DFT results

With r²SCAN, we obtain for the (110) surface of GaBi2 in I4/mmm (13.2 Å film) a work function of 4.01 eV. With r²SCAN+rVV10, we obtain for InAl2As3 in Cmc2_1, #36 a hole mass (harmonic mean over directions) of 0.267 m_e and an energy of mixing from InAs and AlAs in the P63mc structure of -2.263 meV/atom. Calculations on PdV5(100) in C2/m, #12 (film 13.3 angstroms in thickness) with GGA-PBEsol yield a work function of 4.00 eV. With r²SCAN, we obtain for a neutral native potassium interstitial in Cu3KRb2As2 in R-3m, #166 (32-atom supercell) a largest shift of a host atom of 1.481 Å. With r²SCAN+rVV10, we obtain for a neutral platinum vacancy in Ni4PtMo in F-43m, #216 (24-atom supercell) a density of states within about 0.4 eV of the Fermi level of 0.973 states/eV per atom. With WC, we obtain for In8AlAs9 in Cm, #8 (closely spaced dopants) (remark: doubtful: it includes the strain energy of another functional's geometry) an interaction energy of the pair (negative for attraction) of -0.011 eV. With optB86b-vdW, we obtain for a neutral sulfur-on-selenium antisite defect (site 2 of 4) in Ge6SSe4Te in P3m1, #156 (36-atom supercell, elemental reference states) (remark: doubtful: it includes the strain energy of another functional's geometry) a formation energy of -0.20 eV. Calculations on Co5Fe in P-62m, #189 with r²SCAN yield a density of states within about 0.4 eV of the Fermi level of 0.961 states/eV per atom, a spin polarisation near the Fermi level of -72.51 % and a largest spin moment on one atom of 2.778 μB.